First-principles data

Within r2SCAN, Cl on O's site in amorphous Ga2O3 (at an O site originally bonded to Ga at 1.81 Å, Ga at 1.89 Å, Ga at 1.90 Å) (remark: a learned potential made the glass; not checked against measurements; one site in one model; includes a lasting rearrangement of the glass) is found to have a ΔE for filling V_O with ½Cl2 (q = 0 → +1, E_F = E_CBM, negative if favorable) of -0.83 eV.
Within r2SCAN, (Zn, Si) co-doped layered hexagonal Al0.67Sc0.33N with 4.17% Zn and 4.17% Si on the cation sites, layers held flat (fully relaxed, single Al28Sc16Si2Zn2N48 SQS) (remark: not checked against measurements) is found to have an E − E_wz of 95.2 meV per formula unit.
Within harmonic transition-state theory on RPBE//rev-vdW-DF2, Cl loss from adsorbed NiCl2 to give NiCl* and Cl* on Ni/Si-terminated NiSi(111) with 7.8 atoms/nm² of predeposited Ni (supercell area of 1.16 nm²) (remark: it may split as it lands; the barrier may be too high, as the path starts above the reactants' lowest state; the saddle has no imaginary mode on a rigid slab) is found to have a log10 k_f(200 °C) in s⁻¹ of 9.9, a log10 k_f(300 °C) in s⁻¹ of 10.4 and a log10 k_f(400 °C) in s⁻¹ of 10.7.
The Nb–vacancy complex (Nb_Hf–V_O) in monoclinic hafnium dioxide (space group P2_1/c, no. 14) (charge -1, spin 1, on the O site with 4 Hf at a mean 2.20 Å, about C1 symmetry, nucleus: O with 3 Hf at 2.04 to 2.13 Å, 3.52 Å from the atom with the most spin) was studied in DD-PBE0 on HSE06 geometries (remark: the sign means little, as η is near 1), where its ¹⁷O C_Q equals 0.78 MHz.